First-principles data

compound; symmetry; system; functional; remark; smallest-magnitude principal component of A(²⁷Al) [MHz]; aluminum-27 A-tensor principal value ranked second by magnitude [MHz]; largest-magnitude principal component of A(²⁷Al) [MHz]
wurtzite AlN; P63mc; Ca on Al's site next to Zn on Al's site, charge 0, spin 1, about C1 symmetry, nucleus: Al with 4 N at 1.86 to 1.90 Å, 1.9 Å from the atom with the most spin, the higher in isotropic coupling's size of 2 such; HSE06; the isotropic part lacks core polarization; -13.0; -14.0; -14.3